DFT results

When a complex of a Si-site vacancy and a B-for-Si substitution (V(Si)–B(Si)) in zinc-blende Si0.5Ge0.5 (an ordered alloy, charge 0, spin 1/2, about Cs symmetry, nucleus: Ge with 3 Si at 2.41 to 2.46 Å, 3.7 Å from the atom with the most spin, mean of 2 alike) is calculated with DD-PBE0 on HSE06 geometries (remark: rough, as it's sensitive to the k-mesh; the isotropic part lacks core polarization), the isotropic ⁷³Ge hyperfine coupling a is -33.5 MHz and the axial ⁷³Ge hyperfine coupling b (A∥ = a + 2b) is -2.70 MHz.